Calculated properties

amorphous indium zinc oxide with an atomic In:Zn ratio of 5:1, H atom (neighbours In at 1.88 Å (which has 5 O), In at 1.94 Å (4 O); nearest O at 2.64 and 2.65 Å) at an O vacancy holding one H (charge +1; as H on metal; the missing O was bonded to 3 In; nearest metals In at 1.9 Å, In at 2.0 Å, In at 2.1 Å, Zn at 3.5 Å and In at 3.5 Å); LAK on r2SCAN geometries (remark: such values missed their lab check, which had only other elements; a learned potential made the glass); ²H QCC (C_Q): 0.059 MHz; quadrupolar asymmetry parameter η_Q: 0.08
wurtzite GaN [No. 186], S-for-N substitution next to a Ca-for-Ga substitution (SN–CaGa), charge 0, atom: Ga with 3 N at 1.91 to 1.93 Å and 1 S at 2.23 Å, 2.2 Å from the defect; r2SCAN; ground-state q_Bader(Ga): 1.55 e; defect-induced change in the Bader charge on gallium: -0.06 e